First-principles data

HSE06 + transition-state theory with a kT/h prefactor run on Si dangling bond back-bonded to three Si atoms near the Al2O3/Si(001) interface, 0.9 Å into the Si from interface 1, the upper (001) face of Si against Al2O3, total charge 0, reaction: Si-H + HF → Si-F + H2 (remark: one path at one site in one model; the bonds that change differ from those named; not checked against measurements) finished: log10(k_forward [s⁻¹]), ZPE included, at 125 °C = -9.9, log10(k_forward [s⁻¹]), ZPE included, at 400 °C = -0.4, log10 of the ZPE-corrected reverse rate constant in s⁻¹ at 125 °C = -10.4, log10 of the ZPE-corrected reverse rate constant in s⁻¹ at 400 °C = -0.6
DD-PBE0 on r2SCAN geometries run on Ag atom inserted into amorphous SiO2, total charge +1, EF halfway between the band edges, sample mean over cells with the metal at each cell's lowest-energy site (remark: not checked against measurements; a learned potential made the glass) finished: solution energy relative to an isolated Ag atom = -1.58 eV
r2SCAN + defect scattering theory run on cubic Ag (Fm-3m, cubic), off-center B_Ag finished: specific residual resistivity (dilute limit) = 6.39 μΩ cm per at.%
HSE06 on r2SCAN geometries run on non-crystalline In–Ga–Zn oxide with [In]:[Ga]:[Zn] = 1:2:1, H atom (neighbours Zn at 1.68 Å (which has 4 O), In at 1.82 Å (5 O); nearest O at 2.45 and 2.65 Å) at an O vacancy holding one H (charge 0; as H on metal; the missing O was bonded to 1 In, 1 Ga and 1 Zn; nearest metals In at 2.0 Å, Zn at 2.1 Å, Ga at 2.5 Å, Ga at 3.2 Å and Zn at 3.5 Å) (remark: not checked against measurements; a learned potential made the glass; this form is never the stable one in HSE06) finished: ¹H isotropic hyperfine parameter a = 5.8 MHz, ¹H hyperfine coupling tensor principal component (smallest in magnitude) = 4.5 MHz, intermediate-magnitude principal value of the ¹H hyperfine tensor = 5.1 MHz, ¹H hyperfine coupling tensor principal component (largest in magnitude) = 7.8 MHz